| formula | space group | theory | relaxed volume (MLIP only) [Å³/atom] | MLIP formation energy of the MLIP-relaxed structure [eV/atom] | energy above hull after MLIP-only relaxation [meV atom⁻¹] |
|---|---|---|---|---|---|
| FeCoHTeO6 | Pc | a learned potential, which relaxed it where DFT didn't | 9.87 | -1.343 | 29 |